Relaxed structures from a DFT study of As substituting for Si at the coincidence interface of Pnma NiSi(010) with Ta-terminated WC-type TaN(0001)

They can include metastable forms and reference structures, such as a clean host or a free molecule. Learned potentials proposed many of the starting structures, and made any amorphous part.

A periodic cell (AsN57Ni72Si71Ta76), relaxed in r2SCAN with the first 58 atoms held:
277
Lattice="5.1101 5.5699 0 -15.3303 11.1397 0 -0.7997 1.3897 23.2833" pbc="T T T"
Ni -5.706 10.782 0.133
Si 3.203 4.311 0.188
Ni 1.537 6.147 0.25
Si -11.714 9.911 0.244
Ni -13.407 11.469 0.21
Si -9.02 13.521 0.212
Ni -1.057 0.913 0.331
Si 0.641 2.353 0.281
Si -1.726 4.547 0.31
Si -9.802 7.371 0.289
Si -7.123 8.72 0.261
Ni -8.191 11.133 0.304
Ni -10.764 12.067 0.304
Ni -5.947 6.6 0.428
Ni -0.877 6.773 0.406
Si -4.217 8.342 0.368
Si -1.801 9.191 0.352
Ni -3.2 11.145 0.428
Ni -3.438 6.082 0.469
Si 0.846 8.458 0.471
N -1.903 2.437 19.924
N 2.139 5.364 19.903
N 0.242 7.666 19.917
N -12.416 11.509 19.925
N -9.488 11.824 19.906
N -6.497 12.125 19.926
N -14.309 13.854 19.919
N -11.359 14.149 19.904
N -8.415 14.457 19.9
N -10.294 16.795 19.917
N -3.801 4.75 19.964
N -0.84 5.051 19.951
N -5.695 7.109 19.98
N -2.747 7.384 19.996
N -10.554 9.184 19.959
N -7.588 9.476 19.951
N -4.634 9.766 19.971
N -1.7 10.045 20.001
N -3.565 12.411 19.983
Ta 1.862 7.042 21.324
Ta -7.904 11.197 21.326
Ta -9.766 13.466 21.331
Ta -0.34 1.745 21.382
Ta 0.819 4.392 21.363
Ta -4.139 6.348 21.449
Ta -1.116 6.737 21.421
Ta -5.986 8.781 21.414
Ta -0.087 9.301 21.376
Ta -4.951 11.445 21.409
Ta -12.706 13.131 21.354
Ta -6.839 13.784 21.362
Ta -11.604 15.769 21.408
Ta -8.736 16.132 21.385
Ta -2.147 4.115 21.474
Ta -7.13 6.185 21.466
Ta -8.928 8.512 21.467
Ta -3.072 9.076 21.471
Ta -10.824 10.837 21.452
Ni -10.8 14.22 1.747
Si -7.139 12.462 1.818
Si -12.503 12.709 1.829
Si -9.954 16.371 1.751
Ni -0.775 3.145 1.946
Ni 1.78 3.712 1.895
Si 0.144 5.339 1.929
Si -9.841 10.751 1.921
Ni -8.215 14.822 1.863
Si 2.621 7.215 1.951
Ni -10.763 8.619 1.973
Ni -3.248 3.897 2.141
Si -4.977 5.383 2.103
Si -7.449 6.958 2.13
Ni -5.747 8.607 2.128
Si -2.352 7.157 2.156
Ni -0.652 8.701 2.222
Ni -8.217 9.205 2.202
Si -4.84 10.793 2.188
Ni -3.185 9.305 2.26
Ni -0.758 0.937 3.454
Si 0.932 2.436 3.546
Si 3.487 4.311 3.451
Ni -13.491 11.394 3.508
Ni -10.901 12.095 3.493
Si -9.212 13.595 3.503
Ni 1.798 5.864 3.614
Si -11.782 9.897 3.576
Ni -8.342 11.411 3.637
Si -1.591 4.41 3.699
Si -9.283 7.985 3.736
Ni -3.308 5.883 3.804
Ni -0.73 6.569 3.75
Si 0.959 8.08 3.777
Si -6.681 9.853 3.81
Ni -5.84 12.063 3.769
Ni -5.86 6.538 3.886
Si -4.202 8.058 3.861
Si -1.587 9.933 3.871
Ni -3.3 11.39 3.87
Ni -10.86 14.202 5.149
Si -10.003 16.384 5.135
Ni -0.609 3.076 5.24
Ni 1.935 3.726 5.215
Si 2.825 7.134 5.235
Si -10.01 10.826 5.231
Si -12.53 12.679 5.159
Ni -8.313 14.873 5.217
Si 0.277 5.264 5.333
Ni -10.892 8.632 5.337
Si -7.468 12.692 5.322
Ni -3.158 3.761 5.413
Si -2.307 7.141 5.45
Ni -8.341 9.292 5.376
Si -4.867 5.251 5.5
Si -7.461 7.124 5.516
Ni -0.617 8.646 5.487
Ni -3.206 9.299 5.524
Si -4.926 10.797 5.489
Ni -5.769 8.625 5.568
Ni -0.693 0.96 6.814
Ni -13.506 11.428 6.829
Si 0.95 2.504 6.926
Ni 1.921 5.86 6.928
Ni -10.986 12.104 6.888
Si -9.319 13.64 6.882
Si -11.793 15.422 6.877
Si -1.473 4.367 6.98
Ni -0.623 6.544 7.04
Si -11.827 9.9 6.966
Ni -8.483 11.419 6.954
Ni -3.217 5.827 7.102
Si -9.368 8.015 7.055
Si 1.06 8.053 7.106
Ni -3.302 11.369 7.134
Ni -5.94 12.095 7.1
Ni -5.83 6.497 7.179
Si -4.123 8.014 7.218
Si -6.828 9.893 7.162
Si -1.587 9.866 7.214
Si -10.026 16.438 8.442
Si -12.56 12.644 8.549
Ni -8.345 14.931 8.536
Ni 1.991 3.707 8.565
Si 3.003 7.068 8.598
Si -10.056 10.895 8.61
Si -7.672 12.724 8.637
Ni -10.849 14.2 8.596
Ni -0.494 3.245 8.657
Ni -3.008 3.749 8.695
Si 0.496 5.396 8.733
Si -2.183 7.012 8.734
Ni -8.456 9.198 8.686
Si -4.911 10.867 8.721
Si -4.803 5.218 8.806
Si -7.501 7.086 8.807
Ni -11.037 8.625 8.774
Ni -5.775 8.594 8.752
Ni -0.495 8.586 8.802
Ni -3.183 9.277 8.892
Ni -13.675 11.484 10.166
Ni -3.212 5.649 10.423
Ni 2.281 5.603 10.413
Ni -5.844 6.526 10.433
Ni -11.152 12.14 10.364
Si 0.846 2.587 10.471
Si -1.131 4.719 10.516
Si -9.828 7.634 10.524
Si -12.1 9.929 10.516
Ni -6.538 11.95 10.538
Si -12.086 14.563 10.497
Si -9.506 14.745 10.493
Ni -1.754 2.474 10.641
Si 4.486 6.015 10.591
Ni 0.123 6.676 10.581
Si -4.216 7.949 10.581
Si -1.464 9.995 10.615
Ni -3.193 11.536 10.573
Si 1.148 8.767 10.662
As -7.323 9.673 10.67
Ni -9.815 9.919 10.688
Ni -5.005 9.988 10.733
Si -8.883 12.229 10.656
Ni -2.02 7.851 10.78
Ta 0.715 4.403 12.649
Ta -12.742 13.178 12.637
Ta 1.791 6.991 12.7
Ta -13.798 10.529 12.694
Ta -9.765 13.499 12.736
Ta -6.716 13.806 12.665
Ta -11.655 15.835 12.734
Ta -0.357 1.763 12.79
Ta -2.311 4.084 12.761
Ta -7.028 6.113 12.788
Ta -4.1 6.425 12.775
Ta -1.191 6.634 12.78
Ta -8.83 8.506 12.77
Ta -5.956 8.748 12.768
Ta -3.07 9.156 12.754
Ta -0.126 9.33 12.778
Ta -10.813 10.913 12.765
Ta -7.851 11.187 12.794
Ta -4.904 11.475 12.773
N -1.952 2.412 14.193
N 1.016 2.731 14.173
N -3.859 4.763 14.235
N -0.884 5.034 14.205
N 2.084 5.356 14.16
N -8.64 6.833 14.233
N -5.688 7.109 14.243
N -2.769 7.416 14.216
N 0.185 7.668 14.197
N -10.51 9.188 14.179
N -7.542 9.478 14.23
N -4.641 9.773 14.224
N -1.696 10.051 14.245
N -12.43 11.514 14.167
N -9.444 11.824 14.214
N -6.481 12.131 14.207
N -11.374 14.154 14.163
N -8.364 14.461 14.165
N -10.279 16.794 14.189
Ta -0.333 1.741 15.62
Ta -2.226 4.075 15.636
Ta 0.74 4.375 15.593
Ta -1.151 6.713 15.641
Ta 1.811 7.011 15.608
Ta -8.924 8.498 15.642
Ta -0.075 9.352 15.65
Ta -10.814 10.841 15.62
Ta -7.847 11.141 15.638
Ta -4.894 11.43 15.649
Ta -12.706 13.178 15.589
Ta -9.739 13.481 15.609
Ta -6.771 13.781 15.603
Ta -11.631 15.812 15.604
Ta -8.666 16.114 15.601
Ta -7.055 6.144 15.669
Ta -4.102 6.427 15.66
Ta -5.973 8.785 15.658
Ta -3.028 9.07 15.658
N 2.092 5.352 17.043
N -12.428 11.519 17.046
N -14.309 13.863 17.044
N -11.356 14.155 17.038
N -8.389 14.457 17.043
N -10.276 16.789 17.049
N -1.941 2.425 17.061
N -3.828 4.763 17.094
N -0.867 5.056 17.073
N -5.704 7.116 17.109
N -2.754 7.405 17.103
N 0.205 7.696 17.076
N -10.542 9.181 17.066
N -7.582 9.47 17.085
N -4.626 9.76 17.1
N -1.677 10.045 17.109
N -9.469 11.816 17.058
N -6.502 12.119 17.069
N -3.548 12.405 17.1
Ta -0.327 1.745 18.496
Ta -2.208 4.083 18.532
Ta 0.752 4.378 18.496
Ta -1.138 6.716 18.53
Ta 1.83 7.016 18.489
Ta -8.934 8.497 18.54
Ta -5.977 8.78 18.543
Ta -0.061 9.354 18.532
Ta -10.822 10.835 18.515
Ta -7.86 11.133 18.502
Ta -4.9 11.426 18.535
Ta -12.704 13.177 18.484
Ta -9.748 13.477 18.48
Ta -6.784 13.777 18.503
Ta -11.626 15.815 18.491
Ta -8.668 16.112 18.494
Ta -7.055 6.139 18.561
Ta -4.095 6.424 18.555
Ta -3.02 9.065 18.561

A periodic cell (AsN57Ni72Si71Ta76), relaxed in r2SCAN with the first 58 atoms held:
277
Lattice="5.1101 5.5699 0 -15.3303 11.1397 0 -0.7997 1.3897 23.2833" pbc="T T T"
Ni -5.706 10.782 0.133
Si 3.203 4.311 0.188
Ni 1.537 6.147 0.25
Si -11.714 9.911 0.244
Ni -13.407 11.469 0.21
Si -9.02 13.521 0.212
Ni -1.057 0.913 0.331
Si 0.641 2.353 0.281
Si -1.726 4.547 0.31
Si -9.802 7.371 0.289
Si -7.123 8.72 0.261
Ni -8.191 11.133 0.304
Ni -10.764 12.067 0.304
Ni -5.947 6.6 0.428
Ni -0.877 6.773 0.406
Si -4.217 8.342 0.368
Si -1.801 9.191 0.352
Ni -3.2 11.145 0.428
Ni -3.438 6.082 0.469
Si 0.846 8.458 0.471
N -1.903 2.437 19.924
N 2.139 5.364 19.903
N 0.242 7.666 19.917
N -12.416 11.509 19.925
N -9.488 11.824 19.906
N -6.497 12.125 19.926
N -14.309 13.854 19.919
N -11.359 14.149 19.904
N -8.415 14.457 19.9
N -10.294 16.795 19.917
N -3.801 4.75 19.964
N -0.84 5.051 19.951
N -5.695 7.109 19.98
N -2.747 7.384 19.996
N -10.554 9.184 19.959
N -7.588 9.476 19.951
N -4.634 9.766 19.971
N -1.7 10.045 20.001
N -3.565 12.411 19.983
Ta 1.862 7.042 21.324
Ta -7.904 11.197 21.326
Ta -9.766 13.466 21.331
Ta -0.34 1.745 21.382
Ta 0.819 4.392 21.363
Ta -4.139 6.348 21.449
Ta -1.116 6.737 21.421
Ta -5.986 8.781 21.414
Ta -0.087 9.301 21.376
Ta -4.951 11.445 21.409
Ta -12.706 13.131 21.354
Ta -6.839 13.784 21.362
Ta -11.604 15.769 21.408
Ta -8.736 16.132 21.385
Ta -2.147 4.115 21.474
Ta -7.13 6.185 21.466
Ta -8.928 8.512 21.467
Ta -3.072 9.076 21.471
Ta -10.824 10.837 21.452
Ni -10.796 14.228 1.745
Si -7.126 12.469 1.81
Si -12.501 12.719 1.824
Si -9.952 16.379 1.754
Ni -0.773 3.151 1.947
Ni 1.782 3.722 1.894
Si 0.145 5.346 1.934
Si -9.834 10.763 1.925
Ni -8.211 14.833 1.858
Si 2.622 7.219 1.951
Ni -10.752 8.628 1.972
Ni -3.244 3.901 2.142
Si -4.97 5.386 2.103
Si -7.441 6.97 2.125
Ni -5.738 8.615 2.129
Si -2.349 7.158 2.157
Ni -0.647 8.703 2.223
Ni -8.205 9.222 2.198
Si -4.826 10.799 2.182
Ni -3.175 9.308 2.257
Ni -0.753 0.95 3.455
Si 3.494 4.323 3.453
Ni -13.484 11.414 3.505
Ni -10.891 12.116 3.489
Si -9.203 13.616 3.503
Si 0.935 2.453 3.551
Ni 1.804 5.875 3.62
Si -11.771 9.922 3.563
Ni -8.326 11.43 3.637
Si -1.587 4.415 3.704
Si -9.258 8 3.735
Ni -3.301 5.889 3.812
Ni -0.724 6.576 3.755
Si 0.964 8.09 3.784
Si -6.669 9.873 3.802
Ni -5.82 12.082 3.756
Ni -5.848 6.543 3.881
Si -4.185 8.064 3.859
Si -1.577 9.938 3.871
Ni -3.284 11.399 3.858
Si -9.994 16.406 5.137
Ni -0.602 3.088 5.25
Ni 1.945 3.743 5.219
Si 2.833 7.144 5.242
Si -9.989 10.852 5.225
Si -12.519 12.703 5.153
Ni -10.845 14.224 5.154
Ni -8.295 14.908 5.206
Si 0.283 5.276 5.341
Ni -10.868 8.661 5.314
Si -7.442 12.736 5.296
Ni -3.153 3.772 5.421
Ni -8.32 9.309 5.384
Si -4.862 5.266 5.51
Si -7.446 7.125 5.514
Si -2.298 7.151 5.46
Ni -5.751 8.636 5.54
Ni -0.61 8.66 5.497
Ni -3.193 9.311 5.531
Si -4.895 10.817 5.475
Ni -0.68 0.974 6.824
Ni -13.488 11.452 6.827
Si 0.964 2.519 6.933
Ni 1.931 5.871 6.936
Si -11.797 9.947 6.939
Ni -8.441 11.474 6.915
Ni -10.96 12.148 6.871
Si -9.278 13.675 6.883
Si -11.779 15.436 6.886
Si -1.466 4.378 6.991
Si -9.339 8.03 7.04
Ni -3.209 5.84 7.111
Ni -0.614 6.555 7.05
Si 1.068 8.066 7.116
Si -6.773 9.939 7.113
Ni -5.906 12.126 7.079
Ni -5.824 6.523 7.189
Si -4.124 8.034 7.224
Si -1.583 9.888 7.223
Ni -3.302 11.391 7.16
Si -9.999 16.449 8.448
Ni -8.296 14.965 8.539
Ni 2.008 3.714 8.574
Si 3.01 7.076 8.605
Ni -8.374 9.309 8.575
Si -9.994 10.956 8.57
Si -12.532 12.654 8.552
Si -7.59 12.762 8.618
Ni -10.819 14.214 8.596
Ni -0.482 3.25 8.665
Ni -3.001 3.764 8.706
Si 0.507 5.398 8.742
Si -2.181 7.042 8.733
Ni -10.963 8.723 8.701
Si -4.953 10.849 8.722
Si -4.8 5.244 8.819
Si -7.496 7.157 8.795
Ni -5.801 8.642 8.779
Ni -0.485 8.61 8.811
Ni -3.189 9.294 8.892
Ni -13.634 11.486 10.176
Ni 2.289 5.609 10.419
Ni -3.202 5.677 10.422
Ni -5.87 6.572 10.431
Ni -11.098 12.176 10.354
Si 0.865 2.583 10.475
Si -1.135 4.72 10.515
Si -12.018 9.947 10.512
Ni -3.2 11.524 10.51
Si -12.059 14.563 10.501
Si -9.454 14.741 10.49
Ni -1.747 2.47 10.646
Si 4.508 6.005 10.592
Ni 0.121 6.682 10.583
As -9.865 7.679 10.587
Si -4.212 7.96 10.588
Si -7.288 9.677 10.585
Ni -9.632 10.038 10.626
Si -1.467 10.027 10.617
Ni -6.548 11.906 10.581
Si -8.808 12.226 10.635
Si 1.151 8.774 10.667
Ni -2.01 7.877 10.778
Ni -5.03 9.983 10.75
Ta -12.737 13.169 12.635
Ta 0.714 4.4 12.651
Ta 1.787 6.99 12.701
Ta -13.806 10.524 12.696
Ta -9.773 13.476 12.728
Ta -6.767 13.783 12.688
Ta -11.66 15.834 12.737
Ta -0.359 1.763 12.791
Ta -2.317 4.082 12.761
Ta -7.042 6.114 12.785
Ta -4.115 6.422 12.773
Ta -1.199 6.631 12.776
Ta -8.843 8.507 12.777
Ta -5.975 8.744 12.767
Ta -3.081 9.154 12.758
Ta -0.14 9.325 12.779
Ta -10.819 10.883 12.755
Ta -7.865 11.139 12.787
Ta -4.922 11.469 12.784
N -1.955 2.409 14.193
N 1.013 2.728 14.173
N -3.866 4.759 14.234
N -0.888 5.032 14.204
N 2.08 5.354 14.16
N -8.649 6.826 14.242
N -5.7 7.104 14.243
N -2.778 7.413 14.213
N 0.179 7.664 14.197
N -10.529 9.175 14.182
N -7.552 9.464 14.24
N -4.652 9.767 14.224
N -1.703 10.048 14.245
N -12.437 11.507 14.163
N -9.456 11.811 14.21
N -6.498 12.111 14.213
N -11.378 14.149 14.16
N -8.383 14.45 14.167
N -10.282 16.789 14.189
Ta -0.337 1.738 15.619
Ta -2.23 4.073 15.635
Ta 0.736 4.372 15.593
Ta -1.156 6.711 15.64
Ta 1.807 7.009 15.608
Ta -8.933 8.49 15.648
Ta -0.08 9.349 15.649
Ta -10.822 10.833 15.619
Ta -7.856 11.133 15.64
Ta -12.71 13.174 15.588
Ta -9.746 13.473 15.607
Ta -6.78 13.771 15.608
Ta -11.635 15.808 15.604
Ta -8.671 16.109 15.601
Ta -7.061 6.138 15.671
Ta -4.108 6.423 15.659
Ta -5.98 8.778 15.659
Ta -3.034 9.065 15.658
Ta -4.9 11.423 15.653
N 2.089 5.35 17.042
N -12.432 11.515 17.046
N -14.312 13.861 17.044
N -11.359 14.151 17.038
N -8.395 14.453 17.044
N -10.279 16.787 17.049
N -1.944 2.423 17.061
N -3.831 4.76 17.093
N -0.87 5.054 17.072
N -5.708 7.111 17.11
N -2.758 7.402 17.102
N 0.202 7.693 17.075
N -10.549 9.177 17.068
N -7.587 9.465 17.089
N -4.63 9.755 17.102
N -1.68 10.041 17.11
N -9.475 11.811 17.058
N -6.509 12.113 17.072
N -3.553 12.4 17.103
Ta -0.329 1.744 18.496
Ta -2.209 4.082 18.532
Ta 0.751 4.377 18.496
Ta -1.139 6.715 18.53
Ta 1.828 7.015 18.489
Ta -8.937 8.495 18.542
Ta -5.98 8.777 18.544
Ta -0.063 9.352 18.532
Ta -10.825 10.833 18.515
Ta -7.863 11.13 18.503
Ta -4.903 11.423 18.536
Ta -12.706 13.176 18.483
Ta -9.751 13.475 18.479
Ta -6.787 13.775 18.505
Ta -11.628 15.814 18.491
Ta -8.67 16.11 18.494
Ta -7.057 6.137 18.562
Ta -4.097 6.422 18.555
Ta -3.022 9.063 18.561

A periodic cell (AsN57Ni72Si71Ta76), relaxed in r2SCAN with the first 58 atoms held:
277
Lattice="5.1101 5.5699 0 -15.3303 11.1397 0 -0.7997 1.3897 23.2833" pbc="T T T"
Ni -5.706 10.782 0.133
Si 3.203 4.311 0.188
Ni 1.537 6.147 0.25
Si -11.714 9.911 0.244
Ni -13.407 11.469 0.21
Si -9.02 13.521 0.212
Ni -1.057 0.913 0.331
Si 0.641 2.353 0.281
Si -1.726 4.547 0.31
Si -9.802 7.371 0.289
Si -7.123 8.72 0.261
Ni -8.191 11.133 0.304
Ni -10.764 12.067 0.304
Ni -5.947 6.6 0.428
Ni -0.877 6.773 0.406
Si -4.217 8.342 0.368
Si -1.801 9.191 0.352
Ni -3.2 11.145 0.428
Ni -3.438 6.082 0.469
Si 0.846 8.458 0.471
N -1.903 2.437 19.924
N 2.139 5.364 19.903
N 0.242 7.666 19.917
N -12.416 11.509 19.925
N -9.488 11.824 19.906
N -6.497 12.125 19.926
N -14.309 13.854 19.919
N -11.359 14.149 19.904
N -8.415 14.457 19.9
N -10.294 16.795 19.917
N -3.801 4.75 19.964
N -0.84 5.051 19.951
N -5.695 7.109 19.98
N -2.747 7.384 19.996
N -10.554 9.184 19.959
N -7.588 9.476 19.951
N -4.634 9.766 19.971
N -1.7 10.045 20.001
N -3.565 12.411 19.983
Ta 1.862 7.042 21.324
Ta -7.904 11.197 21.326
Ta -9.766 13.466 21.331
Ta -0.34 1.745 21.382
Ta 0.819 4.392 21.363
Ta -4.139 6.348 21.449
Ta -1.116 6.737 21.421
Ta -5.986 8.781 21.414
Ta -0.087 9.301 21.376
Ta -4.951 11.445 21.409
Ta -12.706 13.131 21.354
Ta -6.839 13.784 21.362
Ta -11.604 15.769 21.408
Ta -8.736 16.132 21.385
Ta -2.147 4.115 21.474
Ta -7.13 6.185 21.466
Ta -8.928 8.512 21.467
Ta -3.072 9.076 21.471
Ta -10.824 10.837 21.452
Ni -10.801 14.223 1.745
Si -7.131 12.461 1.811
Si -12.505 12.714 1.826
Si -9.956 16.375 1.751
Ni -0.776 3.147 1.946
Ni 1.778 3.717 1.894
Si 0.142 5.343 1.931
Si -9.842 10.755 1.92
Ni -8.217 14.828 1.859
Si 2.62 7.216 1.951
Ni -10.763 8.622 1.974
Ni -3.249 3.898 2.143
Si -4.977 5.384 2.103
Si -7.449 6.96 2.126
Ni -5.748 8.606 2.13
Si -2.353 7.156 2.158
Ni -0.653 8.701 2.223
Ni -8.219 9.207 2.196
Si -4.843 10.79 2.185
Ni -3.186 9.303 2.257
Ni -0.759 0.943 3.454
Si 0.929 2.445 3.548
Si 3.486 4.317 3.451
Ni -13.495 11.404 3.506
Ni -10.903 12.105 3.489
Si -9.213 13.604 3.499
Ni 1.797 5.868 3.617
Si -11.788 9.912 3.563
Ni -8.342 11.416 3.63
Si -1.593 4.412 3.702
Si -9.279 7.986 3.732
Ni -3.31 5.885 3.809
Ni -0.731 6.571 3.753
Si 0.958 8.083 3.78
Si -6.686 9.855 3.806
Ni -5.84 12.066 3.765
Ni -5.862 6.537 3.884
Si -4.202 8.059 3.862
Si -1.591 9.932 3.87
Ni -3.304 11.387 3.857
Ni -10.859 14.211 5.148
Si -10.003 16.394 5.136
Ni -0.611 3.08 5.245
Ni 1.936 3.733 5.217
Si 2.825 7.137 5.239
Si -10.013 10.838 5.223
Si -12.53 12.688 5.157
Ni -8.314 14.885 5.211
Si 0.275 5.269 5.338
Ni -10.901 8.645 5.311
Si -7.473 12.706 5.306
Ni -3.162 3.764 5.419
Ni -8.344 9.297 5.38
Si -4.873 5.25 5.5
Si -7.475 7.118 5.505
Si -2.311 7.142 5.457
Ni -0.62 8.647 5.49
Ni -3.21 9.301 5.53
Si -4.921 10.8 5.482
Ni -5.776 8.624 5.561
Ni -0.69 0.967 6.818
Ni -13.501 11.436 6.829
Si 0.954 2.51 6.929
Ni 1.922 5.862 6.933
Ni -8.482 11.438 6.937
Ni -10.981 12.113 6.885
Si -9.314 13.653 6.88
Si -11.79 15.428 6.88
Si -1.475 4.37 6.985
Ni -0.627 6.546 7.047
Si -9.411 8.046 7.022
Si -11.818 9.909 6.959
Ni -3.224 5.827 7.107
Si 1.06 8.053 7.111
Si -6.819 9.921 7.138
Ni -3.327 11.364 7.14
Ni -5.942 12.106 7.089
Ni -5.831 6.495 7.168
Si -4.137 8.024 7.224
Si -1.601 9.854 7.221
Si -10.017 16.442 8.442
Ni -8.329 14.944 8.53
Ni 1.995 3.71 8.57
Si 3.007 7.067 8.602
Ni -8.45 9.252 8.64
Si -10.043 10.906 8.605
Si -12.55 12.647 8.553
Si -7.658 12.741 8.627
Ni -10.841 14.206 8.595
Ni -0.491 3.247 8.661
Ni -3.007 3.749 8.7
Si 0.497 5.397 8.74
Si -2.203 7.026 8.732
Si -4.978 10.867 8.738
Si -4.807 5.206 8.813
As -7.506 7.116 8.836
Ni -11.017 8.64 8.777
Ni -0.496 8.577 8.805
Ni -5.805 8.654 8.79
Ni -3.216 9.282 8.902
Ni -13.653 11.476 10.167
Ni 2.285 5.607 10.417
Ni -3.218 5.651 10.427
Ni -11.117 12.137 10.357
Si 0.859 2.576 10.469
Si -1.14 4.719 10.515
Ni -5.827 6.515 10.483
Si -12.057 9.93 10.517
Ni -6.536 11.95 10.528
Si -12.074 14.564 10.499
Si -9.483 14.729 10.487
Ni -1.743 2.468 10.645
Si 4.5 6.004 10.591
Ni 0.12 6.673 10.587
Si -9.867 7.663 10.58
Si -4.226 7.97 10.604
Si -7.327 9.713 10.622
Si -1.48 9.989 10.615
Ni -3.214 11.55 10.618
Si -8.837 12.176 10.646
Si 1.155 8.755 10.662
Ni -9.718 9.932 10.687
Ni -2.027 7.848 10.783
Ni -5.049 9.992 10.752
Ta 0.719 4.401 12.649
Ta -12.734 13.172 12.632
Ta 1.793 6.989 12.701
Ta -13.796 10.523 12.69
Ta -9.757 13.479 12.727
Ta -6.72 13.802 12.673
Ta -11.652 15.832 12.734
Ta -0.352 1.761 12.789
Ta -2.308 4.081 12.762
Ta -7.028 6.113 12.805
Ta -4.1 6.426 12.78
Ta -1.192 6.633 12.781
Ta -8.813 8.506 12.774
Ta -5.964 8.751 12.77
Ta -3.07 9.159 12.76
Ta -0.124 9.332 12.776
Ta -10.805 10.903 12.765
Ta -7.844 11.162 12.79
Ta -4.909 11.475 12.779
N -1.949 2.409 14.193
N 1.02 2.728 14.171
N -3.857 4.762 14.237
N -0.881 5.032 14.205
N 2.086 5.353 14.159
N -8.637 6.83 14.24
N -5.687 7.107 14.25
N -2.768 7.416 14.219
N 0.186 7.668 14.197
N -10.511 9.184 14.181
N -7.539 9.473 14.24
N -4.643 9.773 14.226
N -12.426 11.508 14.162
N -9.443 11.818 14.214
N -6.482 12.126 14.21
N -11.369 14.15 14.157
N -8.365 14.456 14.162
N -10.275 16.79 14.187
N -1.694 10.049 14.252
Ta -0.331 1.738 15.618
Ta -2.224 4.073 15.636
Ta 0.742 4.373 15.592
Ta -1.15 6.712 15.642
Ta 1.813 7.009 15.607
Ta -8.924 8.495 15.646
Ta -10.813 10.837 15.62
Ta -7.846 11.138 15.64
Ta -12.703 13.175 15.586
Ta -9.737 13.477 15.605
Ta -6.771 13.778 15.605
Ta -11.629 15.809 15.603
Ta -8.664 16.111 15.599
Ta -7.053 6.142 15.676
Ta -4.101 6.426 15.663
Ta -5.972 8.783 15.661
Ta -3.027 9.068 15.661
Ta -0.073 9.35 15.651
Ta -4.893 11.428 15.653
N 2.094 5.35 17.042
N -12.427 11.517 17.045
N -14.307 13.862 17.043
N -11.354 14.153 17.037
N -8.389 14.455 17.042
N -10.274 16.787 17.048
N -1.939 2.424 17.061
N -3.826 4.761 17.095
N -0.865 5.054 17.073
N -5.702 7.114 17.112
N -2.753 7.404 17.105
N 0.207 7.694 17.076
N -10.542 9.18 17.067
N -7.581 9.469 17.088
N -4.624 9.758 17.102
N -1.675 10.042 17.112
N -9.468 11.814 17.058
N -6.502 12.117 17.071
N -3.547 12.404 17.104
Ta -0.326 1.744 18.495
Ta -2.207 4.082 18.532
Ta 0.753 4.377 18.495
Ta -1.137 6.715 18.53
Ta 1.831 7.015 18.488
Ta -8.934 8.497 18.541
Ta -5.977 8.779 18.545
Ta -0.06 9.352 18.533
Ta -10.822 10.834 18.515
Ta -7.86 11.133 18.503
Ta -4.9 11.425 18.537
Ta -12.703 13.176 18.483
Ta -9.748 13.476 18.479
Ta -6.784 13.777 18.504
Ta -11.625 15.814 18.491
Ta -8.667 16.111 18.493
Ta -7.055 6.139 18.563
Ta -4.095 6.423 18.556
Ta -3.02 9.064 18.562
